First-principles data

| Formula | Symmetry | System | Method | Remark | Result |
|---|---|---|---|---|---|
| non-crystalline HfO2 carrying 6.7 OH per nm² of surface | - | N atom (bonded to 2 C and Ta; one of 4 alike) of intact adsorbed Ta(NMe2)5, areal coverage of 0.84 per square nanometer | PBEsol ΔSCF on r²SCAN+rVV10 geometries | its lab check passed, but had no case like this; one small patch, and a learned potential made the glass; a bond of the surface opens | EB(N 1s) (adsorbate-free surface E_vac = 0, calibrated to one experimental line) 402.51 eV |
| palladium replacing one host atom in the outermost plane of the aluminum (111) surface | - | - | rev-vdW-DF2 | this method missed its lab check on pure metals | substitution energy E_sub (Pd on the Al site, elemental solid reference states) -1.42 eV; segregation energy ΔE_seg referenced to a like site 4.7 Å beneath the surface (negative values favour this site) 0.03 eV |
| monoclinic Ga2O3 | - | defect pair of a sulfur-on-oxygen substitution and a beryllium-on-gallium substitution, charge 0, spin 1/2, on the Ga site with 4 O at a mean 1.84 Å and the O site with 3 Ga at a mean 1.91 Å, about Cs symmetry, nucleus: Be with 3 O at 1.61 to 1.62 Å and 1 S at 2.17 Å, part of the defect, 2.17 Å from the atom with the most spin | PBEsol on HSE06 geometries | this charge is never the stable one | ⁹Be Fermi contact parameter 1.48 MHz; ⁹Be dipolar HFC constant A_dip (A∥ = A_iso + 2A_dip) -0.46 MHz; ⁹Be nuclear quadrupolar coupling constant CQ 1.27 MHz; net unpaired spin inside the atomic Voronoi polyhedron 0.005 electrons |
| wurtzite AlN | - | carbon-on-nitrogen substitution, charge-neutral, 1 unpaired spin | PBEsol (partly with r²SCAN force constants) + T-matrix | not checked against measurements; leaves out scattering by the defect's spin or reorientation; from a small supercell, whose images affect the defect strongly; rough, as a distortion around the defect is nearly unstable; the force constants are rough; sensitive to a small gap between the defect's levels | ν_res, lowest resonant scattering frequency of phonons, sharp or broad, from phase shifts 1.5 THz |
| cubic Y2O3 | Ia-3, cubic | bismuth-on-yttrium substitution, charge +1, spin 1/2, on the Y site with 6 O at a mean 2.28 Å, about S6 symmetry, nucleus: O with 4 Y at 2.24 to 2.33 Å, 4.7 Å from the atom with the most spin, mean of 6 alike | HSE06 hybrid DFT | this charge is never the stable one | a_iso(¹⁷O) -1.27 MHz; ¹⁷O dipolar hyperfine coupling T (A∥ = a_iso + 2T) -0.80 MHz; ¹⁷O quadrupole coupling constant -0.80 MHz; asymmetry parameter of the electric-field-gradient (EFG) tensor 0.51; net unpaired spin inside the atomic Voronoi polyhedron 0.005 electrons; p-orbital spin population in the atom's PAW sphere 0.004 electrons |
| amorphous In-Ga oxide (In:Ga = 2:1) | - | O atom (bonded to 2 In and 2 Ga; 3.34 Å from the defect) at an O vacancy (charge 0; the missing O was bonded to 1 In and 2 Ga; nearest metals In at 1.8 Å, Ga at 1.8 Å, Ga at 2.7 Å, Ga at 3.0 Å and In at 3.6 Å) | HSE06 on r²SCAN geometries | such values missed their lab check; a learned potential made the glass; the structure isn't a minimum in HSE06; it may ionize in a larger cell | ¹⁷O quadrupolar coupling constant C_Q -1.26 MHz |
| Langmuir–Hinshelwood reaction O* + H2O* → 2 OH* on Rh(100) | - | - | harmonic transition-state theory on rev-vdW-DF2 | this method missed its lab check on barriers; the saddle is mainly another motion than the bond's breaking | lg(kf/s⁻¹) at 200 °C, site-normalised, unit coverages 11.4; lg(kf/s⁻¹) at 300 °C, site-normalised, unit coverages 11.2; lg(kf/s⁻¹) at 400 °C, site-normalised, unit coverages 11.1 |
| the reaction Ir(CH2CHCH2)(CO)3(g) + 7 H2O2(g) → Ir(s) + 3 CO2(g) + 3 CO(g) + 3/2 H2(g) + 8 H2O(g) | - | - | RPBE//rev-vdW-DF2 | this method missed its lab check, putting depositions too far uphill | reaction energy (electronic) -20.15 eV; free energy change of the reaction at 200 °C, 1 bar of each gas -25.38 eV; free energy change of the reaction at 300 °C, 1 bar of each gas -26.36 eV; free energy change of the reaction at 400 °C, 1 bar of each gas -27.32 eV |
| wurtzite GaN | - | defect pair of a zinc-on-gallium substitution and a magnesium-on-gallium substitution, charge -1, spin 1/2, about C1 symmetry, nucleus: N with 2 Ga at 1.92 to 1.93 Å, 1 Zn at 2.06 Å and 1 Mg at 2.10 Å, with the most spin | DD-PBE0 on HSE06 geometries | - | isotropic part of the nitrogen-14 hyperfine tensor 17.2 MHz; nitrogen-14 anisotropic hyperfine parameter (A∥ − a)/2 27.0 MHz; quadrupolar coupling constant CQ for nitrogen-14 3.84 MHz; net unpaired spin inside the atomic Voronoi polyhedron 0.567 electrons |
| bare Ge(100), with buckled dimers (p(2×2)) | - | Si atom (in SiH3; bonded to 3 H, and to Ge of the surface) of reacted SiH3Cl (split into SiH3 (on Ge) and Cl (on Ge)), coverage 0.78 per nm² | PBEsol ΔSCF on r²SCAN+rVV10 geometries | its lab check passed, but had no case like this; other products may be lower | EB(Si 2p3/2) (adsorbate-free surface E_vac = 0, calibrated to one experimental line) 104.84 eV |
| Si2H6/TaSi2(10-12) (Si termination, N(CH3)2 precoverage 3.9 nm⁻²) | - | slab area 1.53 × 10⁻¹⁴ cm² per cell | rev-vdW-DF2 | this method missed its lab check on clean surfaces; an adsorbed state may be short-lived | energy of adsorption (negative = exothermic) -0.33 eV |
| freestanding (110) film of cubic-phase CeO2 (fluorite, space group Fm-3m) with a thickness of 8 cation layers | - | εxx = εyy = +2%, clean slab | PBEsol on r²SCAN+rVV10 geometries | not checked against measurements | γ_surf (mean of both faces, relative to the equally strained crystal) 1.2 J m⁻²; energy relative to the bulk cubic (fluorite, Fm-3m) phase without strain 432.0 meV per cation; energy of the equally strained crystal that it was cut from relative to the bulk cubic (fluorite, Fm-3m) phase without strain 41.0 meV per cation; unsigned vacuum potential jump ΔV_vac between opposite faces 0.00 eV |
| orthorhombic antipolar Hf0.5Zr0.5O2 (space group No. 61, Pbca) containing holmium on 18.8% of its cation sites and charge-balancing oxygen vacancies on 4.69% of its O sites | - | σ = 0, single SQS configuration, Hf13Zr13Ho6O61 | r²SCAN+rVV10 | the antipolar phase is strongly distorted; a more distorted form of the stress-free antipolar phase is lower | effective CN of Ho 6.6; average length of bonds to Ho 2.291 Å; effective CN of Hf 6.5; average length of bonds to Hf 2.128 Å; effective CN of Zr 6.6; average length of bonds to Zr 2.141 Å |
| isolated Mn atom on the clean (10-10) surface of wurtzite-phase ZnO | - | - | transition-state theory on HSE06//r²SCAN+rVV10 with r²SCAN+rVV10's prefactor | the same calculation in r2SCAN+rVV10 missed its lab check on barriers; the adatom is metastable, as it's lower once it enters or rearranges the surface; only a scale, as the barrier is under 3 kT | site-to-site jump frequency per path along the easiest direction at 100 °C 3.6e+11 s⁻¹; site-to-site jump frequency per path along the easiest direction at 250 °C 7.2e+11 s⁻¹; site-to-site jump frequency per path along the easiest direction at 400 °C 1.1e+12 s⁻¹ |
| a-SiO2 with surface Si–CH3 groups (4.1 nm⁻²) | - | one impact of a neutral 15 eV Ar atom, incidence angle 0° from the normal, aiming point displaced 0.1 Å from the centre of the widest gap between the outermost atoms, closest approach of the incident line 1.83 Å to O 1.7 Å down and 1.53 Å to O 2.5 Å down from the top, substrate temperature 0 K, at the moment of largest force on the projectile | r²SCAN molecular dynamics | the total energy wasn't well conserved; one trajectory, not a mean; a learned potential made the glass | projectile kinetic energy 4.62 eV |
| a Ga vacancy near the interface of pseudomorphic Al0.5Ga0.5N on GaN(0001) | - | 1.0 Å into the Al0.5Ga0.5N from interface 2, the N face, (000-1), of GaN against Al0.5Ga0.5N, at a site bonded to 4 N | HSE06 hybrid DFT | one site in one model; a metastable level; a broken-symmetry spin state; this method missed its lab check | vertical charge transition level above the GaN VBM (charge +1 → 0) 0.99 eV; E_rel (q: +1 → 0, after the vertical transition) 0.37 eV; vertical charge transition level above the GaN VBM (charge 0 → +1) 0.24 eV; E_rel (q: 0 → +1, after the vertical transition) 0.37 eV; 1D configuration coordinate offset ΔQ, charge states +1/0 1.3 amu^½ Å |
| amorphous In-Ga oxide (In:Ga = 1:2) | - | O atom (bonded to 1 In and 2 Ga; 3.62 Å from the defect) at an O vacancy (charge 0; the missing O was bonded to 3 Ga; nearest metals Ga at 1.5 Å, Ga at 1.6 Å, Ga at 2.6 Å, In at 3.1 Å and Ga at 3.4 Å) | HSE06 on r²SCAN geometries | such values missed their lab check; a learned potential made the glass | ¹⁷O quadrupolar coupling constant C_Q 6.68 MHz |
| clean TiN(100) surface | - | F atom (in F4W; bonded to W, and to Ti of the surface; one of 4 alike) of the adsorbed product of the step WF5* → WF4* + F* (earlier: WF6 dissociates at its bond to F), areal coverage of 0.86 per square nanometer | PBEsol ΔSCF on r²SCAN+rVV10 geometries | its lab check passed, but had no case like this; the product may have lower forms | EB(F 1s) (EF = 0, calibrated to one experimental line) 685.17 eV |
| restructured variant of non-crystalline Si3N4 carrying both NH and F | - | one impact of a neutral 35 eV Ar atom, vertical incidence, aimed 0.1 Å from the highest Si, line passing 0.69 Å from an F at z = +0.6 Å and 0.10 Å from an Si at z = −0.8 Å (z up from the top), slab 0 K | r²SCAN+rVV10 on r²SCAN geometries | not checked against measurements; a longer run might end differently; one trajectory, not a mean; a learned potential made the glass | net energy change of the relaxed slab plus any departed species at rest, relative to the pristine slab and the free projectile 2.72 eV |
| MFM capacitor at V = 0 (film: Pca21 Hf0.5Zr0.5O2 (001), both electrodes: W (110)) | - | 8 cation planes thick, ordered alloy, bcc W strained to fit the film, abrupt single-domain model, polarization relative to cubic fluorite, Mo replacing the metal in the top electrode's first plane, P pointing toward the top interface | r²SCAN+rVV10 | not checked against measurements | out-of-plane zero-field polarization of the structure at the film center, relative to cubic fluorite 55.0 μC/cm2; electric flux density at the center of the film 55.2 μC/cm2; through-thickness strain in the middle of the film relative to bulk strained to the same in-plane lattice -0.2 %; bulk ⟨Δz⟩ (mean out-of-plane polar cation–anion offset) 0.29 Å |
| adsorbate-free Re(0001) surface | - | ordered monolayer of the thiol C8H18S (R-SH → RS* + ½ H2, R = octyl), 3.81 × 10¹⁴ molecules/cm², 1 per cell | r²SCAN+rVV10 on rev-vdW-DF2 geometries | not checked against measurements | energy of reaction per attached molecule starting from the unfunctionalised substrate and the gas (negative if downhill) -2.93 eV; surface work function prior to functionalisation 5.19 eV |
| rocksalt-structured GaN with 16.7% of its cation sites taken by Ca and 16.7% by Sn | - | σ = 0, single SQS configuration, Ga32Ca8Sn8N48 | r²SCAN+rVV10 | - | effective CN of Ga 4.1; average length of bonds to Ga 2.019 Å; effective CN of Sn 5.6; average length of bonds to Sn 2.193 Å; effective CN of Ca 5.6; average length of bonds to Ca 2.412 Å |
| ZB InP | - | defect pair of the hydrogen interstitial and a boron-on-indium substitution, defect charge -1, point group C3v | RPBE at r²SCAN's lattice | the defect has a further local mode, which wasn't calculated | bond length r(B–H) at the defect centre (64-site cell, one-point Brillouin-zone sampling) 1.217 Å |
| gas-phase dissociation Co(MeCp)(chd)⁻ → Co(chd) + MeCp⁻ | - | chd: 1,3-cyclohexadiene | ωB97M-V//ωB97X-D3(BJ) | not checked against measurements; the double hybrid and the other functionals disagree; a ground state's spin is unsure | fragmentation energy at 0 K 2.65 eV |